{"compound": "a free-standing (111) film of 5 cation layers cut from polar orthorhombic (Pca21) HfO2", "system": "polar axis c, with 1 HF taken up on each face per 45 Å² cell", "method": "PBEsol on r2SCAN+rVV10 geometries", "remark": "not checked against measurements; includes the effect of the field from its faces' net charge", "slab energy in excess of the bulk crystal and free HF at 0 K, divided by the total area of both surfaces [J/m²]": 0.681, "formation energy relative to monoclinic P21/c bulk and gas-phase HF at 0 K [meV per cation]": 251.0, "adsorption energy per HF relative to the bare film (negative if favorable) [eV]": -2.077}
{"compound": "unsupported 2-cation-layer Hf0.5Zr0.5O2 (001) slab cleaved from the monoclinic P21/c phase", "system": "Hf and Zr in alternate planes, in-plane lattice relaxed, with areas as cut, bare", "method": "HSE06 on r2SCAN+rVV10 geometries", "remark": "not checked against measurements; the film left that phase as it relaxed, and what it became depends on the search", "slab energy in excess of the bulk crystal divided by the total area of both surfaces [J/m²]": 0.708, "relative energy ΔE referenced to monoclinic P21/c bulk [meV per cation]": 587.8, "unsigned vacuum potential jump ΔV_vac between opposite faces [eV]": 0.00}
{"compound": "a free-standing (010) film of 6 cation layers cut from non-polar orthorhombic (Pbcn) ZrO2", "system": "indexed on a 5.0 × 5.6 × 5.2 Å cell, bare", "method": "one-shot HSE06 on r2SCAN+rVV10 orbitals and geometries", "remark": "not checked against measurements; the Pbcn crystal isn't quite a minimum; the film left that phase as it relaxed, and what it became depends on the search", "slab energy in excess of the bulk crystal divided by the total area of both surfaces [J/m²]": 1.282, "relative energy ΔE referenced to monoclinic P21/c bulk [meV per cation]": 456.3}